## Zr3AlC2 MAX phase
r2SCAN results
area-weighted mean surface energy from the Wulff construction: 2.02 J/m²
area fraction of the dominant facet family in the Wulff shape: 49 %
flatness of the crystal's equilibrium form: 1
crystal elongation from the Wulff construction: 1.07
Wulff shape sphericity Ψ: 0.93
formation energy of a 5 nm nanoparticle: -0.593 eV/atom

## NaNiC2 in Amm2
r2SCAN results
remark: with most of the surface rearranged
area-weighted mean surface energy from the Wulff construction: 0.82 J/m²
area fraction of the dominant facet family in the Wulff shape: 39 %
flatness of the crystal's equilibrium form: 1.15
crystal elongation from the Wulff construction: 1.45
Wulff shape sphericity Ψ: 0.93
formation energy of a 5 nm nanoparticle: 0.397 eV/atom

## Zr2TiN in P63/mmc
r2SCAN results
area-weighted mean surface energy from the Wulff construction: 1.76 J/m²
area fraction of the dominant facet family in the Wulff shape: 53.1 %
flatness of the crystal's equilibrium form: 1
crystal elongation from the Wulff construction: 1.08
Wulff shape sphericity Ψ: 0.94
formation energy of a 5 nm nanoparticle: -0.681 eV/atom

## Fe2B (iron hemiboride) in I4/mcm
PBEsol results
area-weighted mean surface energy from the Wulff construction: 3.182 J/m²
flatness of the crystal's equilibrium form: 1.05
crystal elongation from the Wulff construction: 1
Wulff shape sphericity Ψ: 0.96
formation energy of a 5 nm nanoparticle: -0.145 eV/atom

## Sc2RhGa in Fm-3m
r2SCAN+rVV10 results
area-weighted mean surface energy from the Wulff construction: 1.573 J/m²
flatness of the crystal's equilibrium form: 1
crystal elongation from the Wulff construction: 1
Wulff shape sphericity Ψ: 0.95
formation energy of a 5 nm nanoparticle: -0.600 eV/atom

## Mn2SiS4 in Pnma
PBEsol results
area-weighted mean surface energy from the Wulff construction: 0.36 J/m²
area fraction of the dominant facet family in the Wulff shape: 42 %
flatness of the crystal's equilibrium form: 1.92
crystal elongation from the Wulff construction: 1.12
Wulff shape sphericity Ψ: 0.83
formation energy of a 5 nm nanoparticle: -0.502 eV/atom

## Cu2ZrTe3 in C2/m
r2SCAN+rVV10 results
area-weighted mean surface energy from the Wulff construction: 0.464 J/m²
area fraction of the dominant facet family in the Wulff shape: 35 %
flatness of the crystal's equilibrium form: 1.48
crystal elongation from the Wulff construction: 1.37
Wulff shape sphericity Ψ: 0.85
formation energy of a 5 nm nanoparticle: -0.494 eV/atom

## Sc3SbSe2 in P-3m1
r2SCAN+rVV10 results
area-weighted mean surface energy from the Wulff construction: 0.657 J/m²
area fraction of the dominant facet family in the Wulff shape: 100 %
flatness of the crystal's equilibrium form: 1
crystal elongation from the Wulff construction: 1
Wulff shape sphericity Ψ: 0.81
formation energy of a 5 nm nanoparticle: -1.460 eV/atom

## LaPS in Pnma
r2SCAN+rVV10 results
area-weighted mean surface energy from the Wulff construction: 0.84 J/m²
area fraction of the dominant facet family in the Wulff shape: 35 %
flatness of the crystal's equilibrium form: 1.06
crystal elongation from the Wulff construction: 1.4
Wulff shape sphericity Ψ: 0.88
formation energy of a 5 nm nanoparticle: -1.760 eV/atom

## Zn3BeTe4 in I-42m
r2SCAN+rVV10 results
area-weighted mean surface energy from the Wulff construction: 0.47 J/m²
area fraction of the dominant facet family in the Wulff shape: 67 %
flatness of the crystal's equilibrium form: 1
crystal elongation from the Wulff construction: 1
Wulff shape sphericity Ψ: 0.905
formation energy of a 5 nm nanoparticle: -0.407 eV/atom

## PdRh2Te6 in C2/m
r2SCAN+rVV10 results
area-weighted mean surface energy from the Wulff construction: 0.65 J/m²
area fraction of the dominant facet family in the Wulff shape: 40 %
flatness of the crystal's equilibrium form: 2.054
crystal elongation from the Wulff construction: 1.04
Wulff shape sphericity Ψ: 0.84
formation energy of a 5 nm nanoparticle: -0.282 eV/atom

## HfTaGe in I4/mmm
r2SCAN results
area-weighted mean surface energy from the Wulff construction: 2.11 J/m²
area fraction of the dominant facet family in the Wulff shape: 55 %
flatness of the crystal's equilibrium form: 1.095
crystal elongation from the Wulff construction: 1
Wulff shape sphericity Ψ: 0.93
formation energy of a 5 nm nanoparticle: -0.321 eV/atom